DD-r2SCAN gives the Sn–Au complex (Sn_Si–Au_Si) in diamond cubic Si (total spin moment of 1 μB in the 0 charge state and 0 μB in the -1 charge state) (remark: such values missed their lab check) a full width at half maximum of the emission band at 0 K for electron capture at charge 0 of 0.10 eV and a full width at half maximum of the emission band at 0 K for hole capture at charge -1 of 0.10 eV.
HISS gives a Li atom occupying an Al lattice site (Li_Al) in corundum (Al2O3) (total spin moment of 1 μB in the -1 charge state and 0 μB in the -2 charge state) (remark: such values missed their lab check) a full width at half maximum of the emission band at 0 K for electron capture at charge -1 of 0.84 eV.